DFT results

Within r2SCAN meta-GGA, rhombohedral RuCo$_{3}$Si$_{8}$ in R$\bar{3}$m, #166 (uniaxial [1$\bar{1}$00] strain of +2.4%) is found to have a DOS near E$_{F}$ (about ±0.4 eV) of 0.349 states/eV per atom.
orthorhombic Nb$_{2}$WVO$_{8}$ in Cmm2, #35 was studied in DFT-LDA, where its DOS near E$_{F}$ (about ±0.4 eV) equals 0.424 states/eV per atom, its spin polarization near the Fermi level equals 17.48 % and its highest spin magnetic moment among all atomic sites equals 1.571 μB.